| Crystal | Symmetry | Case | Method | Remark | Isotropic component of the aluminum-27 hyperfine interaction [MHz] | ²⁷Al anisotropic hyperfine constant b (A∥ = a + 2b) [MHz] |
|---|---|---|---|---|---|---|
| wurtzite AlN | P63mc | Mo on Al's site, charge +1, spin 1, about C3v symmetry, nucleus: Al with 4 N at 1.86 to 1.92 Å, 3.0 Å from the atom with the most spin, mean of 3 alike | DD-PBE0 on HSE06 geometries | the isotropic part lacks core polarization | 15.4 | 1.04 |
| alpha-aluminum oxide | #167 | Li$_{\mathrm{Al}}$, charge -1, spin 1/2, about C1 symmetry, nucleus: Al with 6 O at 1.86 to 1.95 Å, 1.92 Å from the atom with the most spin | HSE06 | the isotropic part lacks core polarization | -17.0 | 1.04 |